Compound, Symmetry, Case, Method, Remark, Result
K2Cu5Te5, Cmcm, "r2SCAN structure, axes a < b < c", HSE06, "without dispersion, so weakly bound layers or chains may lie too far apart", "specific Sharvin conductance, (111) plane 0.261 ×10¹⁵ S/m²"
epsilon-titanium(II) hydride, I4/mmm, r2SCAN structure, LAK, -, "specific Sharvin conductance, (001) plane 0.505 ×10¹⁵ S/m²; specific Sharvin conductance, (100) plane 0.486 ×10¹⁵ S/m²; specific Sharvin conductance, (110) plane 0.463 ×10¹⁵ S/m²; specific Sharvin conductance, (101) plane 0.492 ×10¹⁵ S/m²; specific Sharvin conductance, (111) plane 0.483 ×10¹⁵ S/m²"
YNi2Ge2, I4/mmm, r2SCAN structure, r²SCAN, -, "specific Sharvin conductance, (001) plane 0.713 ×10¹⁵ S/m²; specific Sharvin conductance, (100) plane 0.621 ×10¹⁵ S/m²; specific Sharvin conductance, (110) plane 0.603 ×10¹⁵ S/m²; specific Sharvin conductance, (101) plane 0.664 ×10¹⁵ S/m²; specific Sharvin conductance, (111) plane 0.630 ×10¹⁵ S/m²"
Sr2Pd, Pnma, "r2SCAN structure, axes b < a < c", GGA-PBEsol, -, "specific Sharvin conductance, (111) plane 0.176 ×10¹⁵ S/m²"
B20 rhodium monosilicide, -, r2SCAN structure, r²SCAN + spin-orbit coupling, -, "specific Sharvin conductance, (001) plane 0.0929 ×10¹⁵ S/m²; specific Sharvin conductance, (110) plane 0.0961 ×10¹⁵ S/m²; specific Sharvin conductance, (111) plane 0.0978 ×10¹⁵ S/m²"
ZrPd, Cmcm, "r2SCAN structure, axes a < c < b", GGA-PBEsol, the lattice has imaginary phonons at 295 K in one or more functionals, "specific Sharvin conductance, (001) plane 0.384 ×10¹⁵ S/m²; specific Sharvin conductance, (100) plane 0.467 ×10¹⁵ S/m²; specific Sharvin conductance, (010) plane 0.447 ×10¹⁵ S/m²; specific Sharvin conductance, (110) plane 0.468 ×10¹⁵ S/m²; specific Sharvin conductance, (101) plane 0.475 ×10¹⁵ S/m²; specific Sharvin conductance, (011) plane 0.394 ×10¹⁵ S/m²"
Zr5Pt3, P63/mcm, r2SCAN structure, LAK, -, "specific Sharvin conductance, (0001) plane 0.492 ×10¹⁵ S/m²; specific Sharvin conductance, (10-10) plane 0.242 ×10¹⁵ S/m²; specific Sharvin conductance, (11-20) plane 0.242 ×10¹⁵ S/m²; specific Sharvin conductance, (10-11) plane 0.448 ×10¹⁵ S/m²"
Li2PtSb, F-43m, r2SCAN structure, HSE06, -, "specific Sharvin conductance, (001) plane 0.631 ×10¹⁵ S/m²; specific Sharvin conductance, (110) plane 0.638 ×10¹⁵ S/m²; specific Sharvin conductance, (111) plane 0.664 ×10¹⁵ S/m²"
Mo5Ge3C, P63/mcm, r2SCAN structure, HSE06, -, "specific Sharvin conductance, (0001) plane 0.703 ×10¹⁵ S/m²; specific Sharvin conductance, (10-10) plane 0.303 ×10¹⁵ S/m²; specific Sharvin conductance, (11-20) plane 0.309 ×10¹⁵ S/m²; specific Sharvin conductance, (10-11) plane 0.567 ×10¹⁵ S/m²"
LuCd2, P6/mmm, -, GGA-PBEsol, not checked against measurements; the lattice has imaginary phonons at 295 K in one or more functionals, "specific Sharvin conductance, (0001) plane 0.848 ×10¹⁵ S/m²; specific Sharvin conductance, (10-10) plane 0.579 ×10¹⁵ S/m²; specific Sharvin conductance, (11-20) plane 0.595 ×10¹⁵ S/m²; specific Sharvin conductance, (10-11) plane 0.815 ×10¹⁵ S/m²; ballistic conductance per area, mean over all planes 0.717 ×10¹⁵ S/m²"
cobalt monoboride (CoB), Pnma, "r2SCAN structure, axes b < c < a", GGA-PBEsol, "it has a gap, or nearly one, in some functional, so may be no metal", "specific Sharvin conductance, (001) plane 0.0574 ×10¹⁵ S/m²; specific Sharvin conductance, (100) plane 0.0607 ×10¹⁵ S/m²; specific Sharvin conductance, (010) plane 0.0600 ×10¹⁵ S/m²; specific Sharvin conductance, (110) plane 0.0603 ×10¹⁵ S/m²; specific Sharvin conductance, (101) plane 0.0605 ×10¹⁵ S/m²; specific Sharvin conductance, (011) plane 0.0625 ×10¹⁵ S/m²"
NbIrSi, Pnma, "r2SCAN structure, axes b < a < c", LAK, -, "specific Sharvin conductance, (001) plane 0.135 ×10¹⁵ S/m²; specific Sharvin conductance, (100) plane 0.152 ×10¹⁵ S/m²; specific Sharvin conductance, (010) plane 0.178 ×10¹⁵ S/m²; specific Sharvin conductance, (110) plane 0.172 ×10¹⁵ S/m²; specific Sharvin conductance, (101) plane 0.144 ×10¹⁵ S/m²; specific Sharvin conductance, (011) plane 0.173 ×10¹⁵ S/m²"
Rh2B, Pnma, "r2SCAN structure, axes b < a < c", HSE06, -, "specific Sharvin conductance, (001) plane 0.434 ×10¹⁵ S/m²; specific Sharvin conductance, (100) plane 0.568 ×10¹⁵ S/m²; specific Sharvin conductance, (010) plane 0.638 ×10¹⁵ S/m²; specific Sharvin conductance, (110) plane 0.621 ×10¹⁵ S/m²; specific Sharvin conductance, (101) plane 0.553 ×10¹⁵ S/m²; specific Sharvin conductance, (011) plane 0.606 ×10¹⁵ S/m²"
famatinite-type Cu3AsSe4, -, r2SCAN structure, r²SCAN + spin-orbit coupling, -, "specific Sharvin conductance, (001) plane 0.129 ×10¹⁵ S/m²; specific Sharvin conductance, (100) plane 0.147 ×10¹⁵ S/m²; specific Sharvin conductance, (110) plane 0.151 ×10¹⁵ S/m²; specific Sharvin conductance, (101) plane 0.144 ×10¹⁵ S/m²; specific Sharvin conductance, (111) plane 0.149 ×10¹⁵ S/m²"
YNiGe2, Cmcm, "r2SCAN structure, axes a < c < b", GGA-PBEsol, -, "specific Sharvin conductance, (111) plane 0.540 ×10¹⁵ S/m²"
tetragonal WSi2, I4/mmm, r2SCAN structure, r²SCAN, -, "specific Sharvin conductance, (001) plane 0.135 ×10¹⁵ S/m²; specific Sharvin conductance, (100) plane 0.129 ×10¹⁵ S/m²; specific Sharvin conductance, (110) plane 0.132 ×10¹⁵ S/m²; specific Sharvin conductance, (101) plane 0.146 ×10¹⁵ S/m²; specific Sharvin conductance, (111) plane 0.140 ×10¹⁵ S/m²"